Computed values

Within r²SCANh, triclinic BeIn₁₆O₄₀Sr₁₅ (P1, triclinic) is found to have a formation enthalpy of -2.33 eV atom⁻¹.
Within r2SCAN, cubic BaGaPt (P2₁3, cubic) is found to have a bulk modulus B of 58 GPa.